DFT results

| crystal | symmetry | theory | largest longitudinal e [C/m²] | largest longitudinal d [pC/N] | largest shear d [pC/N] | size of hydrostatic d [pC/N] | largest longitudinal g [mV m/N] | largest thickness coupling k2 [%] |
|---|---|---|---|---|---|---|---|---|
| tetragonal Ca2Ga2SiO8H2 | I-42m | DFT (r2SCAN) | 0.20 | 2.1 | 4.4 | 0.0 | 31.5 | 0.4 |
| hexagonal CrBeNd3S7 | P63 | r2SCAN and HSE06 | 0.86 | 12.3 | 14.2 | 3.1 | 85.5 | 5.1 |